Simulation summary

With rev-vdW-DF2//r2SCAN+rVV10, we obtain for the etch step (*Ge)(*GeH)GeBr2 → the surface without it + GeBr2(g) (GeBr2 leaving; once the site has reacted with 1 HBr) on hydrogen-terminated germanium (110) with one Ge-H bond per top-layer atom (in-plane cell area of 1.36 nm²) (remark: not checked against measurements) a reaction energy to the adsorbed final state, before desorption of -0.31 eV.